Computed values

* In(11-20) surface (R-3m, rhombohedral), 9.0 Å slab: DFT-PBE work function Φ 3.64 eV [expt.: In (phase not stated): work function 4.12 eV (polycrystal or average over low-index faces)]
* Cu2O (Pn-3m, cubic), neutral point defect H_{i}, 24-atom supercell, O-rich conditions: MACE-MPA-0 (machine-learned potential) defect formation energy 0.80 eV
* marcasite-type FeSe2(010) surface, 14.5 Å slab: DFT-r2SCAN (remark: doubtful) valence band maximum below the vacuum level 5.05 eV
* beta-GaS (P63/mmc), sheet, 1 layer: r2SCAN+D3(BJ) conduction-band effective mass 0.56 m0
* gamma-Bi2Pt, point defect Sn_{Bi} (site 2 of 3), 1 out of 18: SevenNet-0 (machine-learned potential) substitution energy E_sub -0.35 eV
* V2CoNiSiGe (I212121): DFT-r2SCAN (remark: doubtful: it includes the strain energy of another functional's geometry) mixing energy relative to V2CoNiSi2 and V2CoNiGe2 in the P-4m2 structure -0.465 meV per atom
* LuRbS2 (R-3m, rhombohedral), neutral point defect S_{i}, vs. pure elements, 28 atoms/cell: DFT-r2SCAN defect formation energy 1.60 eV
* calcite-type aluminum orthoborate (R-3c, rhombohedral), B-site Zn, substitution level 1/8: DFT-r2SCAN lattice parameter a 4.529 angstrom, lattice parameter c 13.75 angstrom, average of the 3 shortest interatomic distances from the doping site 1.771 angstrom, volumetric strain based on volume per atom 2.886 %
* CdHgSSe(11-20) surface (R3m, rhombohedral), 6.3 Å slab: MACE-MPA-0 (machine-learned potential) γ_surf 0.23 J/m²
* BiSbSe4Sn (R3m, rhombohedral), sheet, 2 ML: r2SCAN+rVV10 (remark: doubtful) EA 4.98 eV
* N2OSiZr(010) surface (Cc, monoclinic), 11.5 Å slab: DFT-PBE average nearest-neighbor distance 1.728 angstrom, vertical distance between the film's topmost and bottommost nuclei 10.26 angstrom, shortest nearest-neighbor distance 1.613 angstrom
* PdNiGe2 (Pmn21), (100) surface, 5.3 Å film: DFT-r2SCAN work function Φ 4.45 eV
* AlCu3In2O6 (P-3m1, trigonal), neutral point defect Cu_{Al}, vs. pure elements, 48 atoms/cell: DFT-PBEsol defect formation energy 5.62 eV
* tetragonal chalcocite (Cu2S), (001) surface, 10.4 Å slab: DFT-r2SCAN EA 3.34 eV [expt.: Cu2S (P21/c): electron affinity 4.2 eV (p-type)]
* CdMgO4Zn2 (Amm2, orthorhombic), point defect Ag_{Cd}, with 25% silver: r2SCAN0+D4 computed HOMO-LUMO gap 2.308 eV, net spin magnetisation per cell 1 Bohr magnetons, largest atomic spin magnetic moment 0.365 Bohr magnetons
* zinc-blende BP(110) surface, 11.2 Å slab: rev-vdW-DF2 valence band maximum below the vacuum level 5.75 eV